{"compound": "HfTiTaN3", "space_group": "P3m1", "method": "PBE", "formation enthalpy [eV per atom]": -1.41}